We ran HSE06 hybrid DFT on a neutral Lu-on-Y antisite in YLu2TaO7 (Cmcm) (44-atom cell) and found that its calculated widest gap in the density of states around E_F is 4.988 eV and its calculated HOMO-LUMO gap is 4.988 eV.
When orthorhombic TaPt₂Ni (Pmmn) is calculated with r2SCAN meta-GGA, the unit-cell parameter a is 4.441 Å, the unit-cell parameter b is 5.430 Å and the c is 4.802 Å.
We ran PET-OMat-S (machine-learned potential) on Pt8AgAu (P2/m) and found that its K_0 is 213 GPa.
We ran MVS on the (1 1 0) tetragonal CaAlSi surface (I4₁md) (13.4 Å thick layer) and found that its DOS near E_F (about ±0.2 eV) is 0.317 states/eV per atom.
When tetragonal CsCaP (P4/nmm) is calculated with r2SCAN meta-GGA, the unit-cell parameter a is 5.082 Å and the c is 8.106 Å.
We ran r2SCAN meta-GGA on rhombohedral BaPdCuGa (R3m) and found that its average volume per atom is 23.4 A^3/atom.
When an Y substitutional on Ba (Y(Ba)) in rhombohedral Ba₂LaTaO₆ (R3̄) (7.14% Y-doped) is calculated with r2SCAN meta-GGA, the unit-cell parameter a is 6.138 Å, the c is 14.76 Å, the average of the 3 shortest interatomic distances from the doping site is 2.330 Å and the ΔV_atom/V_atom is -0.897 %.
We ran DFT (PBEsol) on monoclinic SrAu₂SnSe₂S₂ (C2) and found that its mean interatomic distance between selenium and its 2 nearest neighbouring atoms is 2.509 Å and its mean interatomic distance between sulfur and its 2 nearest neighbouring atoms is 2.384 Å.
We ran DFT (PBEsol) on the (1 1 0) tetragonal RuCo₂Al₃ surface (P4/mmm) (6.1 Å thick layer) and found that its surface energy per unit area is 2.47 J m-2.
When a neutral Sr vacancy in SrLaAg2Ge2 (P-3m1) (24-atom cell, from the pure elements) is calculated with PET-OMat-S (machine-learned potential), the energy of formation is 3.18 eV.
When a P substitutional on O (P(O)) in tetragonal molybdenum oxide tetrachloride (I4) (1 in every 4 substituted) is calculated with r²SCAN+D3(BJ), the unit-cell parameter a is 8.004 Å, the c is 4.588 Å, the average distance from the dopant site to its nearest neighbor is 2.142 Å and the ΔV_atom/V_atom is 4.958 %.
We ran HSE06 hybrid DFT on Au substituting for Zn in chalcopyrite ZnSiAs2 (I-42d) (1 in 16) and found that its calculated widest gap in the density of states around E_F is 1.427 eV and its calculated HOMO-LUMO gap is 0.000 eV. Experiment gives undoped ZnSiAs2 (chalcopyrite, I-42d) a band gap of 1.7 eV (300 K, direct).
We ran r2SCAN meta-GGA on the (101̄0) hexagonal Mg₃Y₃Au₂Ga surface (P6̄2m) (19.7 Å thick layer) and found that its WF is 3.32 eV.
We ran vdW-DF-C09 on hexagonal Al₂PAs (P6̄m2) and found that its DOS near E_F (about ±0.4 eV) is 0.208 states/eV per atom.
We ran DFT-LDA on the (1 0 0) orthorhombic AgPSe surface (Pnma) (12.3 Å thick layer) (remark: doubtful: it includes the strain energy of another functional's geometry) and found that its surface energy per unit area is 0.33 J m-2.
We ran HISS on orthorhombic SrCaScAg₄Ge₃ (I2₁2₁2₁) and found that its DOS near E_F (about ±0.4 eV) is 0.336 states/eV per atom.
We ran r2SCAN meta-GGA on orthorhombic CrMoPt₂Ni₁₂ (Cmmm) and found that its ΔH_f is 0.00 eV/atom.
We ran N12 on the (100) surface of WMo (P4/nmm) (4.4 Å film) and found that its WF is 4.20 eV.
We ran PET-OMat-S (machine-learned potential) on a neutral Ga vacancy (site 1 of 3) in Ga3BN3P (P3m1) (32-atom cell, from the pure elements) and found that its energy of formation is 5.91 eV.
We ran r2SCAN meta-GGA on a Zn substitutional on Ge (Zn(Ge)) in rhombohedral Cu₅Ge (R32) (1 in every 4 substituted) and found that its DOS near E_F (about ±0.4 eV) is 0.270 states/eV per atom.
We ran MGGAC on a neutral La vacancy (V(La)) in tetragonal SrCa₂LaRu (P4/mmm) (30-atom supercell) and found that its DOS near E_F (about ±0.4 eV) is 0.845 states/eV per atom.
When a Pd substitutional on Zn (Pd(Zn)) in wurtzite zinc monoselenide (1 in every 18 substituted) is calculated with HSE06 hybrid DFT (remark: doubtful: the run may have ended in a false, metastable or unconverged electronic or spin state), the calculated widest gap in the density of states around E_F is 0.873 eV and the calculated HOMO-LUMO gap is 0.000 eV. When undoped ZnSe (wurtzite, P63mc) is measured, the band gap is 2.83 eV.
When the (11-20) surface of Bi2SbTe (R-3m) (9.2 Å film) is calculated with r2SCAN meta-GGA (remark: doubtful: it includes the strain energy of another functional's geometry), the surface energy per unit area is 0.27 J m-2.
We ran r2SCAN meta-GGA on monoclinic Pb₇Se₃Te₄ (Cm) and found that its unit-cell parameter a is 7.815 Å, its unit-cell parameter b is 4.512 Å and its c is 25.90 Å.
We ran r2SCAN meta-GGA on the (101) surface of SrCu4Ga4 (I4/m) (7.9 Å film) and found that its ⟨d_NN⟩ is 2.465 Å, its extent of the slab's atomic coordinates along the surface normal is 6.870 Å and its minimum nearest-neighbour distance is 2.361 Å.
When monoclinic Hf₂Zr₂Se₃STe₄ (Cm) is calculated with SevenNet-0 (machine-learned potential) (remark: doubtful: it includes the strain energy of another functional's geometry), the alloy formation enthalpy from the P3̄m1 parent compounds HfZrSe₂Te₂ and HfZrS₂Te₂ is -0.670 meV/atom.
When the (1 1 0) tetragonal Ni₃Fe surface (P4/mmm) (5.2 Å thick layer) is calculated with HSE06 hybrid DFT, the magnetization M is 1.46 μB/atom.
When a neutral Sc vacancy (V(Sc)) (6-fold site) in rhombohedral MgSc₄ZnO₈ (R3m) (28-atom supercell) is calculated with r²SCAN+D3(BJ)-ATM, the net μ_spin per cell is 3 Bohr magnetons and the maximum local spin moment is 0.774 Bohr magnetons.
We ran TM on the (112̄0) rhombohedral Y₂PdSe surface (R3̄m) (7.9 Å thick layer) and found that its WF is 3.28 eV.
When neutral interstitial Zr (Zrᵢ) in triclinic NaCuZr₂F₁₁ (P1̄) (30-atom host supercell, chemical potentials taken from the elemental phases) is calculated with r2SCAN meta-GGA, the energy of formation is -3.06 eV.
When a Ti substitutional on Zr (Ti(Zr)) (site 3 of 4) in tetragonal HfZr₄C₂N₃ (I4mm) (1 in every 20 substituted) is calculated with r2SCAN meta-GGA, the substitutional energy is 0.27 eV.
When monoclinic Ta₄C₂SeS₃ (Pm) is calculated with HSE06+D3(BJ), the ΔH_f is -1.10 eV/atom.